Simulation summary

According to hybrid DFT (HSE06), the (001) surface plane of LaAlGe2 (No. 63) (9.4 Å film) has a theoretical band-gap energy of 0.00 eV.